Simulation summary

| formula | system | method | remark | ¹¹⁵In NQCC (C_Q) [MHz] | EFG asymmetry parameter η |
|---|---|---|---|---|---|
| a-InGaZnO4 obtained at a quenching rate of 270 K ps⁻¹ | In atom (bonded to 6 O; to 5 O without the defect; 3.84 Å from the defect) at an O vacancy holding two H (charge 0; as two H on metals; the missing O was bonded to 2 In and 1 Ga; nearest metals Ga at 1.8 Å, In at 2.3 Å, Zn at 2.8 Å, In at 2.9 Å and Zn at 3.5 Å) | DFT-r2SCAN | such values missed their lab check, which had only other elements; a learned potential made the glass; includes a lasting rearrangement of the glass | 196 | 0.76 |